{"compound": "surface-bound CH3CH(CH3)NC(CH3)NC(CH3)CH3 on aluminum-terminated NiAl(100)", "method": "detailed balance with unit sticking on rev-vdW-DF2", "remark": "this method missed its lab check on binding energies", "log10 of the desorption rate constant in s⁻¹ (200 °C)": -16.9, "log10 of the desorption rate constant in s⁻¹ (300 °C)": -10.5, "log10 of the desorption rate constant in s⁻¹ (400 °C)": -5.9}
{"compound": "zinc-blende-type AlN alloyed with Be and Ti at cation fractions of 25% and 25%, respectively", "system": "stress-free, Al24Be12Ti12N48 SQS supercell, one configuration", "method": "r2SCAN", "remark": "not checked against measurements", "lattice constant a [Å]": 4.346}
{"compound": "a-In–Ga–Zn–O with cation ratio In:Ga:Zn = 1:3:6", "system": "O atom (bonded to 1 In, 1 Ga and 2 Zn; 2.61 Å from the defect) at interstitial H (charge -1; as H on metal; nearest metals Zn at 1.6 Å, Zn at 1.8 Å, Zn at 2.6 Å, Ga at 2.9 Å and Ga at 3.4 Å)", "method": "HSE06 on r2SCAN geometries", "remark": "such values missed their lab check; a learned potential made the glass; usually not the lowest form at this charge; includes a lasting rearrangement of the glass", "quadrupole coupling C_Q of ¹⁷O [MHz]": 2.58}
{"compound": "Si(100)-(2×1), with one H on each dimer atom", "system": "etch step (*Si)2(*SiH)SiF + HF(g) + H2O(g) → (*Si)(*SiH)SiF2 + *SiH + H2O(g) (HF breaking the Si-Si back bond, with H2O as the proton's relay; doped with As; As in place of a subsurface Si, two bonds from the site), 1.18 nm² cell", "method": "r2SCAN+rVV10", "remark": "this method missed its lab check on barriers; a lower path may exist; a state is metallic, and so sensitive to the k-mesh; for very heavy doping, and the dopant's effect is uncertain by about 0.1 eV", "activation barrier (from the adsorbed state) [eV]": 1.28, "transition-state energy (relative to the separated reactants) [eV]": 0.33, "reverse barrier (from the adsorbed products) [eV]": 1.52}
{"compound": "a-In–Ga–Zn–O with cation ratio In:Ga:Zn = 2:3:1", "system": "In atom (bonded to 5 O and 1 H; to 6 O without the defect; 2.16 Å from the defect) at interstitial H (charge -1; as H on metal; nearest metals Ga at 1.7 Å, In at 2.2 Å, Ga at 2.8 Å, Zn at 2.9 Å and In at 3.0 Å)", "method": "r2SCAN", "remark": "not checked against measurements; a learned potential made the glass; usually not the lowest form at this charge; includes a lasting rearrangement of the glass; without the cell's charged background, about 0.2 eV higher per unit of positive charge; with the core hole its sign may differ", "initial-state In 1s binding-energy shift (relative to its element's mean in the defect-free film) [eV]": 0.03, "initial-state In 1s binding-energy shift (relative to the same atom without the defect) [eV]": 0.23}
{"compound": "low quartz (silica)", "system": "Al–N complex (Al_Si–N_O), ground-state structure at each charge state q", "method": "HSE06", "remark": "depends on the cell's size; its two charges lie on unlike sites or axes; not checked against measurements", "pressure coefficient of the transition level's height above the valence band (+1/0) [meV/GPa]": 170, "pressure coefficient of the transition level's depth below the conduction band (+1/0) [meV/GPa]": -65}
{"compound": "monoclinic gallium oxide", "system": "Se-on-O substitution (Se_O), O site surrounded by 4 Ga atoms averaging 2.01 Å away, m_tot(q = +5) = 1 μB, m_tot(q = +4) = 0 μB", "method": "HSE06", "remark": "it has rearranged away from the named sites; one charge is never the lowest (negative U); an unsure charge correction; such barriers missed their lab check, and real ones can be far lower", "Marcus capture barrier (electron capture at charge +5) [eV]": 1.00}
{"compound": "the reaction CHN(CH)CHCHN* → CHN(C)CHCHN* + H* on Co/Si-terminated CoSi2(110)", "method": "harmonic transition-state theory on r2SCAN+rVV10//rev-vdW-DF2", "remark": "the same calculation in rev-vdW-DF2 missed its lab check on barriers", "log10 of the forward rate constant in s⁻¹ (200 °C)": 4.3, "log10 of the forward rate constant in s⁻¹ (300 °C)": 5.8, "log10 of the forward rate constant in s⁻¹ (400 °C)": 6.9}
{"compound": "O solute at the fcc Al Σ5 (001) twist grain boundary", "system": "1 solute atom per 0.80 nm²", "method": "PBEsol", "remark": "only its sign in r2SCAN was checked against measurements", "Rice-Wang change in the work of separation per solute atom (negative if embrittling) (solute at its most stable site on either fracture surface) [eV]": 0.04}
{"compound": "Si-N cleavage reaction in silicon nitride wet etching by aqueous HF2⁻ (model cluster SiF3-NHSiH3)", "system": "1 M etchant, 4 more waters treated explicitly, associative channel", "method": "LC-ωPBE-D3(BJ)/SMD//B3LYP-D4", "remark": "this method missed its lab check; ωB97M-V's Si-N barriers are far below those from measured etch rates", "Gibbs energy barrier at 25 °C (largest rise from the reactants or any minimum reached first) [kJ/mol]": 31.9, "log10 of the Eyring rate per bond in s⁻¹ (25 °C, 1 mol/L of etchant)": 7.2}
{"compound": "gallium arsenide (GaAs)", "system": "O–Si complex (O_As–Si_As), charge -1, spin 1/2, about C1 symmetry, nucleus: As with 4 Ga at 2.44 to 2.46 Å, 2.46 Å from the atom with the most spin", "method": "r2SCAN on HSE06 geometries", "remark": "this charge is never the stable one", "quadrupole coupling eQVzz/h of ⁷⁵As [MHz]": -29.1, "net spin on the atom (in its Voronoi cell) [electrons]": 0.054}
{"compound": "entrance-channel complex of the gas-phase In(CH3)3 + F → In(CH2)(CH3)2 + HF abstraction", "system": "doublet spin state", "method": "PBE0-D3(BJ)//ωB97X-D3(BJ)", "remark": "not checked against measurements", "enthalpy at 298 K relative to the separated reactants [kJ/mol]": -260.5}